First-principles data

- InGaZnO4 in the amorphous state, O atom (bonded to 3 In and 1 Ga; 3.60 Å from the defect) at interstitial H (charge -1; as a hydroxyl; nearest metals Ga at 2.4 Å, Zn at 2.7 Å, In at 2.7 Å, Ga at 2.9 Å and Ga at 3.0 Å): r2SCAN (remark: not checked against measurements; a learned potential made the glass; metals trap two of the electrons, and in HSE06 such forms are almost never as stable as charge +1; includes a lasting rearrangement of the glass; without the cell's charged background, about 0.2 eV higher per unit of positive charge; with the core hole its sign may differ) initial-state chemical shift of the O 1s binding energy from its mean in the defect-free film 0.12 eV, initial-state chemical shift of the O 1s XPS binding energy from the same atom's defect-free value -0.07 eV
- amorphous In-Ga-Zn oxide (In:Ga:Zn = 2:1:1), O atom (bonded to 3 In and 1 Ga; 3.97 Å from the defect) at interstitial H (charge -1; as a hydroxyl; nearest metals Ga at 2.4 Å, Ga at 2.7 Å, In at 2.7 Å, Ga at 2.8 Å and Ga at 3.1 Å): r2SCAN (remark: not checked against measurements; a learned potential made the glass; the structure isn't a minimum in HSE06; it may ionize in a larger cell; metals trap two of the electrons, and in HSE06 such forms are almost never as stable as charge +1; without the cell's charged background, about 0.2 eV higher per unit of positive charge; with the core hole its sign may differ) initial-state chemical shift of the O 1s binding energy from its mean in the defect-free film -0.02 eV, initial-state chemical shift of the O 1s XPS binding energy from the same atom's defect-free value -0.24 eV
- a-InGaZnO (In:Ga:Zn = 2:1:2), O atom (bonded to 2 In and 1 Ga; to 2 In, 1 Ga and 1 Zn without the defect; 2.97 Å from the defect) at interstitial H (charge -1; as H on metal; nearest metals Ga at 1.7 Å, In at 1.9 Å, In at 3.0 Å, Ga at 3.0 Å and In at 3.2 Å): r2SCAN (remark: not checked against measurements; a learned potential made the glass; usually not the lowest form at this charge; without the cell's charged background, about 0.2 eV higher per unit of positive charge; with the core hole its sign may differ) initial-state chemical shift of the O 1s binding energy from its mean in the defect-free film -0.13 eV, initial-state chemical shift of the O 1s XPS binding energy from the same atom's defect-free value 0.26 eV